Computed values

Formula & Space group & Case & Functional & Calculated band gap [eV] \\
\hline
Cs$_{2}$LiIrO$_{6}$ & Fm$\bar{3}$m & - & HSE06 & 1.42 \\
LaAg$_{2}$GeSi & I4mm & (001) biaxial strain, ε = +1.2% & HISS & 0.00 \\